Q: What does TM give for Lu2RuNi3 [R-3m]?
A: The DOS within ~0.2 eV of E_F is 0.966 states/eV per atom.

Task: estimate the rVV10 result for PtNiSe4 [P2/m] (on the lattice of PtNiS4).
Answer: DOS within ~0.2 eV of E_F 0.491 states/eV per atom

Task: estimate the r2SCAN result for MnIrCoGe [F-43m, #216].
Answer: DOS within ~0.2 eV of E_F 0.254 states/eV per atom, mean Fermi speed 6.217 10⁵ m/s, spin polarization P close to the Fermi level 82.28 % and highest spin moment of any atom 3.545 Bohr magnetons

Q: What does HSE03+SOC give for In4NAs3 [Pmm2, #25]?
A: The DOS within ~0.2 eV of E_F is 0.023 states/eV per atom.